Simulation summary

## Ti2Mo2C3 in R-3m, neutral C vacancy (next to 3 Mo and 3 Ti), 28-atom cell
r²SCAN+D3(BJ)-ATM results
average DOS within approximately ±0.4 eV of the Fermi level: 0.387 states/eV per atom